cubic Na2Te (111)/cubic SrO (100) junction by r2SCAN+rVV10 => W_sep 0.378 J m⁻², d_min (film–substrate) 2.35 Å, dipole potential step across the interface 0.00920 eV
I4/mcm SrS2(112) on Pm-3m BaSnO3(110) by r2SCAN+rVV10 => W_sep 1.68 J m⁻², d_min (film–substrate) 2.57 Å, dipole potential step across the interface -0.478 eV